{"formula": "MoPd₂", "sg": "Immm", "xc": "TM", "density of states within about 0.2 eV of the Fermi level [states/eV per atom]": 0.679, "mean Fermi velocity [10⁵ m/s]": 4.562}
{"formula": "HfTiCSb", "sg": "P6̄m2", "xc": "r²SCAN+D3(BJ)-ATM+SOC", "density of states within about 0.2 eV of the Fermi level [states/eV per atom]": 0.534}
{"formula": "Hf₂InC MAX phase", "case": "under an applied pressure of 16 GPa", "xc": "HSE06 hybrid DFT", "density of states within about 0.2 eV of the Fermi level [states/eV per atom]": 0.196}
{"formula": "Zn4Al", "sg": "Cmmm", "case": "on the lattice of Au4Al", "xc": "DFT (PBEsol)", "density of states within about 0.2 eV of the Fermi level [states/eV per atom]": 0.312, "Drude plasma energy (mean over directions) [eV]": 8.138, "resistivity times mean free path, ρλ (mean over directions) [10⁻¹⁶ Ω m²]": 9.341}
{"formula": "Ca₂ZnSn", "sg": "P4/mmm", "xc": "rVV10", "density of states within about 0.2 eV of the Fermi level [states/eV per atom]": 0.392, "mean Fermi velocity [10⁵ m/s]": 6.849}
{"formula": "SrAlSi₂", "sg": "P3̄m1", "case": "in the unit cell of LaAlSi₂", "xc": "MS2", "remark": "doubtful", "density of states within about 0.2 eV of the Fermi level [states/eV per atom]": 0.195}
{"formula": "Hf₂Si", "sg": "I4/mcm", "case": "+2% uniaxial strain parallel to [110]", "xc": "TM", "density of states within about 0.2 eV of the Fermi level [states/eV per atom]": 0.375, "energy relative to the unstrained cell [meV/atom]": 5.465, "uniaxial stress, positive in tension [GPa]": 4.834}
{"formula": "SnAuAgIn", "sg": "I4̄m2", "xc": "AM05", "density of states within about 0.2 eV of the Fermi level [states/eV per atom]": 0.366}
{"formula": "Sc₅RuAl₄", "sg": "P4/mmm", "xc": "HSEsol", "density of states within about 0.2 eV of the Fermi level [states/eV per atom]": 0.299}
{"formula": "InYO₂", "sg": "R3̄m", "xc": "SCAN", "density of states within about 0.2 eV of the Fermi level [states/eV per atom]": 0.206, "mean Fermi velocity [10⁵ m/s]": 5.217}
{"formula": "Sc₂Ge", "sg": "P3̄m1", "xc": "rVV10", "density of states within about 0.2 eV of the Fermi level [states/eV per atom]": 1.443, "mean Fermi velocity [10⁵ m/s]": 1.871, "elastic constant C11 [GPa]": 59.75, "elastic constant C12 [GPa]": 25.75, "elastic constant C13 [GPa]": 34.92, "elastic constant C33 [GPa]": 50.33}
{"formula": "phi-AgIn2", "sg": "I4/mcm", "case": "at 1 GPa", "xc": "HSE06 hybrid DFT", "density of states within about 0.2 eV of the Fermi level [states/eV per atom]": 0.318}
{"formula": "Hf₂Nb₂CN₃", "sg": "P3̄m1", "xc": "r2SCAN meta-GGA", "density of states within about 0.2 eV of the Fermi level [states/eV per atom]": 0.297}
{"formula": "YCuP", "sg": "P-6m2", "xc": "HSE06 hybrid DFT", "density of states within about 0.2 eV of the Fermi level [states/eV per atom]": 0.369, "mean Fermi velocity [10⁵ m/s]": 5.421, "shear modulus (Hill average) [GPa]": 77.47, "Young's modulus (Hill average) [GPa]": 189.0, "elastic constant C11 [GPa]": 239.2, "elastic constant C12 [GPa]": 85.71}
{"formula": "W₂Mo", "sg": "P4/mmm", "xc": "optB88-vdW", "density of states within about 0.2 eV of the Fermi level [states/eV per atom]": 0.517}
{"formula": "TaWS₄", "sg": "P6̄m2", "xc": "r²SCAN+rVV10", "density of states within about 0.2 eV of the Fermi level [states/eV per atom]": 0.377}
{"formula": "V₄GaGe", "sg": "P4/mmm", "case": "biaxial ε∥ = +2%, (001) plane", "xc": "DFT (PBEsol)", "density of states within about 0.2 eV of the Fermi level [states/eV per atom]": 0.836, "energy relative to the unstrained cell [meV/atom]": 11.09, "mean in-plane stress, positive in tension [GPa]": 6.312}
{"formula": "PbGe", "sg": "P6₃mc", "xc": "DFT (PBEsol)", "density of states within about 0.2 eV of the Fermi level [states/eV per atom]": 0.154}
{"formula": "MgY2ScO", "sg": "P4/mmm", "xc": "HSE06 hybrid DFT", "density of states within about 0.2 eV of the Fermi level [states/eV per atom]": 0.665}
{"formula": "Mo₂Co", "sg": "I4/mcm", "xc": "r²SCAN-L", "density of states within about 0.2 eV of the Fermi level [states/eV per atom]": 1.112}
{"formula": "Y₄AgIn", "sg": "P4/mmm", "xc": "HSE06 hybrid DFT", "density of states within about 0.2 eV of the Fermi level [states/eV per atom]": 1.036}
{"formula": "SiPdGe", "sg": "P6̄2m", "xc": "r2SCAN meta-GGA", "density of states within about 0.2 eV of the Fermi level [states/eV per atom]": 0.450}
{"formula": "Pd3Ga", "sg": "Pm-3m", "xc": "HSE06 hybrid DFT", "density of states within about 0.2 eV of the Fermi level [states/eV per atom]": 0.628, "mean Fermi velocity [10⁵ m/s]": 4.393}
{"formula": "TiRhAl₂", "sg": "P6̄m2", "case": "in the unit cell of TiAgAl₂", "xc": "r2SCAN meta-GGA", "density of states within about 0.2 eV of the Fermi level [states/eV per atom]": 0.799, "mean Fermi velocity [10⁵ m/s]": 3.155}
{"formula": "Sr₂PdGa₃", "sg": "P6̄m2", "xc": "MS2", "density of states within about 0.2 eV of the Fermi level [states/eV per atom]": 0.631}
{"formula": "YCo2Ag", "sg": "P4/mmm", "case": "on the lattice of ScCo2Ag", "xc": "DFT (PBEsol)", "density of states within about 0.2 eV of the Fermi level [states/eV per atom]": 0.964, "mean Fermi velocity [10⁵ m/s]": 2.579, "spin polarisation near the Fermi level [%]": -80.51, "largest spin moment on one atom [μB]": 0.914}
{"formula": "Sr₂IrSnN₂", "sg": "Pmmm", "xc": "HSE06 hybrid DFT", "density of states within about 0.2 eV of the Fermi level [states/eV per atom]": 0.228}
{"formula": "Mg₄Pd₂SnGe", "sg": "P6̄m2", "xc": "r2SCAN meta-GGA", "density of states within about 0.2 eV of the Fermi level [states/eV per atom]": 0.229}
{"formula": "NbW₂TiC₄", "sg": "Cmm2", "xc": "HSE12s+SOC", "density of states within about 0.2 eV of the Fermi level [states/eV per atom]": 0.431}
{"formula": "Ta₃W₅", "sg": "I4̄m2", "xc": "r²SCAN+SOC", "density of states within about 0.2 eV of the Fermi level [states/eV per atom]": 0.454}
{"formula": "ScWO₄", "sg": "Cmmm", "xc": "TPSS", "density of states within about 0.2 eV of the Fermi level [states/eV per atom]": 0.348}
{"formula": "Ti₃Ir₂Pt", "sg": "P4/mmm", "case": "biaxial ε∥ = -1.2%, (001) plane", "xc": "DFT (PBEsol)", "density of states within about 0.2 eV of the Fermi level [states/eV per atom]": 0.992, "energy relative to the unstrained cell [meV/atom]": 5.227, "mean in-plane stress, positive in tension [GPa]": -4.657}